{"formula": "AsSbS3", "sg": "C2/m", "case": "neutral Sb vacancy, 30-atom cell", "xc": "BLYP+D3(BJ)", "remark": "doubtful", "total magnetic moment per cell [Bohr magnetons]": 0.361, "largest single-site spin moment (m_max) [Bohr magnetons]": 0.044}
{"formula": "CdScInO4", "sg": "R3m, No. 160", "case": "chlorine-on-oxygen substitution (ClO) (next to 3 Sc), 1 out of 16", "xc": "PBEsol", "remark": "doubtful: the moment doesn't fit the electron count, so bands are partly filled on this k-mesh", "total magnetic moment per cell [Bohr magnetons]": 0.519, "largest single-site spin moment (m_max) [Bohr magnetons]": 0.057}
{"formula": "MgF2", "sg": "Imma", "case": "neutral F vacancy (2-fold site), 24-atom cell", "xc": "LDA", "total magnetic moment per cell [Bohr magnetons]": 1, "largest single-site spin moment (m_max) [Bohr magnetons]": 0.063}
{"formula": "GaAl2La3O9", "sg": "P-3m1, No. 164", "case": "neutral lanthanum vacancy defect (VLa) (site 1 of 2), 45-site supercell", "xc": "PBE", "remark": "doubtful", "total magnetic moment per cell [Bohr magnetons]": 0.244, "largest single-site spin moment (m_max) [Bohr magnetons]": 0.018}
{"formula": "TiSiC2", "sg": "R3m", "case": "P substituting for C (next to 1 Si and 3 Ti), 1 in 14", "xc": "MS2", "remark": "doubtful: the moment doesn't fit the electron count, so bands are partly filled on this k-mesh", "total magnetic moment per cell [Bohr magnetons]": 0.508, "largest single-site spin moment (m_max) [Bohr magnetons]": 0.065}
{"formula": "SnMgN2", "sg": "R3m, No. 160", "case": "neutral antisite magnesium on the tin sublattice (MgSn), 28-site supercell", "xc": "RPBE", "total magnetic moment per cell [Bohr magnetons]": 2, "largest single-site spin moment (m_max) [Bohr magnetons]": 0.751}
{"formula": "ordered Hf0.5Zr0.5Se2", "sg": "P-3m1, No. 164", "case": "neutral copper interstitial (Cu_i), 24-site supercell", "xc": "PBE+D3(BJ)", "remark": "doubtful", "total magnetic moment per cell [Bohr magnetons]": 0.013, "largest single-site spin moment (m_max) [Bohr magnetons]": 0.002}
{"formula": "ZnGeN2", "sg": "R3m, No. 160", "case": "antimony-on-germanium substitution (SbGe), 1 out of 7", "xc": "LDA", "remark": "doubtful: the k-mesh, or the interpolation on it, may be too coarse", "total magnetic moment per cell [Bohr magnetons]": 0.000, "largest single-site spin moment (m_max) [Bohr magnetons]": 0.000}
{"formula": "Sn3HfO8", "sg": "C2/m, No. 12", "case": "nitrogen-on-oxygen substitution (NO) (site 3 of 3), dopant: N, 12.5%", "xc": "PBE", "total magnetic moment per cell [Bohr magnetons]": 1, "largest single-site spin moment (m_max) [Bohr magnetons]": 0.695}
{"formula": "AlGa2InO6", "sg": "R3, No. 146", "case": "lead-on-indium substitution (PbIn), 1 out of 4", "xc": "mBJ", "total magnetic moment per cell [Bohr magnetons]": 1, "largest single-site spin moment (m_max) [Bohr magnetons]": 0.273}
{"formula": "ordered AlAs0.5P0.5", "sg": "P3m1, No. 156", "case": "neutral antisite aluminum on the phosphorus sublattice (AlP) (site 1 of 2), 32-site supercell", "xc": "LDA", "remark": "doubtful: the moment doesn't fit the electron count, so bands are partly filled on this k-mesh", "total magnetic moment per cell [Bohr magnetons]": 0.626, "largest single-site spin moment (m_max) [Bohr magnetons]": 0.055}
{"formula": "ZnSr2N2", "sg": "I4/mmm, No. 139", "case": "scandium-on-strontium substitution (ScSr), 1 out of 10", "xc": "PBE", "total magnetic moment per cell [Bohr magnetons]": 0.911, "largest single-site spin moment (m_max) [Bohr magnetons]": 0.077}